Simulation summary

formula & space group & theory & result & expt. \\
\hline
monoclinic AgPdBr$_{4}$ & C2/c, monoclinic & r2SCAN+rVV10 & computed E$_{g}$^dir 0.34 eV & - \\
monoclinic Sr$_{2}$MgI$_{6}$ & C2/m, monoclinic & r2SCAN+rVV10 & computed E$_{g}$^dir 3.78 eV; computed band gap including spin-orbit coupling 3.51 eV & - \\
monoclinic GaTaBr$_{6}$ & C2/m, monoclinic & r2SCAN+rVV10 & computed E$_{g}$^dir 0.88 eV; computed band gap including spin-orbit coupling 0.80 eV & - \\
tetragonal Ge$_{3}$O$_{4}$ & P4$_{2}$/mbc, tetragonal & r2SCAN & computed E$_{g}$^dir 2.56 eV & - \\
Cs2ThBr8 & C2/m & r2SCAN+rVV10 & computed E$_{g}$^dir 2.45 eV; computed band gap including spin-orbit coupling 2.38 eV & - \\
o-phosphoric anhydride & - & r2SCAN & computed E$_{g}$^dir 6.42 eV & - \\
CuPt-ordered Ga2AsP & R3m & r2SCAN & computed E$_{g}$^dir 1.46 eV & GaP0.5As0.5 (alloy, F-43m): smallest direct gap = 2.04 eV (polycrystal, 1e+17 carriers per cm³, 300 K, electroreflectance) \\
tetragonal Cd$_{2}$SnGeP$_{4}$ & I$\bar{4}$, tetragonal & r2SCAN & computed E$_{g}$^dir 1.01 eV; computed band gap including spin-orbit coupling 1.01 eV & - \\
zinc-blende aluminium arsenide & - & r2SCAN & computed E$_{g}$^dir 2.63 eV & smallest direct gap = 3.0 eV (298 K) \\
orthorhombic Ca$_{5}$Ga$_{6}$O$_{14}$ & Cmc2$_{1}$, orthorhombic & r2SCAN & computed E$_{g}$^dir 3.83 eV & - \\
rhombohedral Ca$_{3}$GeI$_{8}$ & R$\bar{3}$m, rhombohedral & r2SCAN+rVV10 & computed E$_{g}$^dir 3.25 eV; computed band gap including spin-orbit coupling 2.90 eV & - \\
cristobalite-like germanium(IV) selenide & I$\bar{4}$2d, tetragonal & r2SCAN+rVV10 & computed E$_{g}$^dir 2.17 eV & GeSe2 (P21/c): band gap = 2.5 eV (crystalline) \\